Computed values

| Formula | Space group | Case | Theory | Remark | Result |
|---|---|---|---|---|---|
| CuAu-type InGaAs₂ | - | S replacing As neighboring a vacancy on the Ga sublattice (S_As–V_Ga), ordered alloy, lowest-energy configuration for each charge state | HSE06 | not checked against measurements | (−/2−) CTL above the VBM 0.36 eV; pressure derivative of the (-1/-2) level position above the valence-band maximum -14 meV/GPa; d[E_C − ε(-1/-2)]/dP 118 meV/GPa |
| excess Ag atom in non-crystalline Al₂O₃ | - | in charge state -1, E_F = (E_VBM + E_CBM)/2, averaged over the most favourable site per cell | r2SCAN | not checked against measurements; a learned potential made the glass; the glass settled further in some cells | solution energy referenced to bulk Ag 3.60 eV; solution energy relative to a free silver atom 0.73 eV |
| HfC | Fm-3m, No. 225 | vacancy-mediated Os diffusion, replacing carbon, with a carbon-site vacancy as its partner | RPBE on r2SCAN geometries | the same calculation in r2SCAN missed its lab check | activation energy of diffusion at a fixed vacancy concentration 1.91 eV |
| 2H-MoTe₂ | - | Sr replacing Mo (Sr_Mo) | DD-RSH-CAM | this charge state isn't settled | r_min(Sr–Te), charge state q = +1 2.99 Å; displacement of Sr from the lattice site in charge state +1 0.05 Å; r_min(Sr–Te), charge state q = 0 3.01 Å; displacement of Sr from the lattice site in charge state 0 0.05 Å; r_min(Sr–Te), charge state q = -1 3.02 Å; displacement of Sr from the lattice site in charge state -1 0.05 Å |
| reaction Rh(CH2CHCHCH2)(Cp)* → Rh(cyclo[CCHCHCHCH])(CH2CHCHCH2)* + H* on Rh(111) precovered with 10.2 O per nm² | - | 1.57 nm² of surface per periodic cell | r2SCAN+rVV10//rev-vdW-DF2 | the same calculation in rev-vdW-DF2 missed its lab check on clean surfaces' barriers; an adsorbate's ring lies on the surface, and has nearly left its metal; only an estimate, as no saddle converged; the slab's lower magnetic state isn't used | energy barrier for the surface reaction from the adsorbed initial state 0.82 eV |
| MgAl₂O₄ spinel | Fd-3m, No. 227 | Ti interstitial (Tiᵢ), chemical potentials referenced to the elemental phases | r2SCAN with HSE06 band edges | a lower state may be missing; an unsure finite-size correction; not checked against measurements | energy of defect formation with the Fermi level at the gap centre 2.37 eV; energetically most favorable charge state, Fermi level halfway between VBM and CBM 3 e |
| single Au adatom on 1L-MoSe₂ | - | - | rev-vdW-DF2 | the same calculation in r2SCAN+rVV10 missed its lab check on metal adatoms | adsorption energy relative to the free atom (negative = bound) -0.943 eV |
| reaction WBr₅* + H* → WBr₄* + HBr* on Si-terminated tetragonal WSi₂(112) precovered with 7.2 H per nm² | - | 1.24 nm² of surface per periodic cell | harmonic transition-state theory on rev-vdW-DF2 | this method missed its lab check on clean surfaces' barriers; the layer rearranges into a higher form than its reference, and a lower one may exist; the barrier may be too high, as the path starts above the reactants' lowest state; may be too fast, as any rise to the separated fragments isn't counted | common logarithm of the rate constant of the forward reaction in s⁻¹ per site, at 200 °C and unit coverages -9.2; common logarithm of the rate constant of the forward reaction in s⁻¹ per site, at 300 °C and unit coverages -5.2; common logarithm of the rate constant of the forward reaction in s⁻¹ per site, at 400 °C and unit coverages -2.5 |
| layered hexagonal phase of GaN containing calcium at 16.7% and zirconium at 16.7% of the cation sites, constrained to stay flat | - | film constrained in plane to the (0001) net of the wurtzite phase, equibiaxial strain -2%, alloy modeled by one Ga₃₂Ca₈Zr₈N₄₈ SQS | LDA | not checked against measurements | energy above the wurtzite film 399.4 meV per formula unit |
| interstitial O at the Σ5 (310)[001] symmetric tilt grain boundary in bcc Mo | - | one O atom per 0.31 nm² of GB area, tension normal to the GB at 0 K, lateral lattice parameters fixed, 52-site bicrystal, minimum width 5.2 Å, GB spacing 13 Å | PBEsol | not checked against measurements | last normal stress before it first gives way 16.5 GPa |
| nitrided SiO₂ on the (0001) and (000-1) faces of 4H-SiC | - | C atom (bonded to 3 Si at 1.80 to 1.82 Å; 1.9 Å from the defect's centre; 3.4 Å into the 4H-SiC from the interface at the C face (000-1) of 4H-SiC) at interstitial H (charge -1; 2.1 Å into the 4H-SiC from the interface at the C face (000-1) of 4H-SiC) in a stack | PBEsol ΔSCF on HSE06 geometries | atoms' shifts narrowly missed their lab check; one small model of the interface | C 1s BE shift vs. the same atom without the defect -1.84 eV; C 1s chemical shift due to initial-state effects, relative to the same atom in the defect-free system -1.65 eV; final-state contribution to the C 1s core-level shift relative to the same atom without the defect -0.19 eV |
| BN | F-43m, No. 216 | primary B recoil, 51.4 eV PKA bonded to 4 N, 184-atom supercell, 0 K, recoil along [1 1 0.17], 28° from the direction to a bonded neighbor, impact parameter 0.3 Å relative to the B atom 2.5 Å ahead, single trajectory | r2SCAN molecular dynamics | - | kinetic energy of the primary knock-on atom at 22.5 fs 4.23 eV; kinetic energy of the primary knock-on atom at 35.51 fs 0.42 eV; kinetic energy of the primary knock-on atom at 50.6 fs 1.51 eV; kinetic energy of the primary knock-on atom at 76.95 fs 1.18 eV; kinetic energy of the primary knock-on atom at 115.14 fs 0.92 eV; kinetic energy of the primary knock-on atom at 172.15 fs 0.03 eV |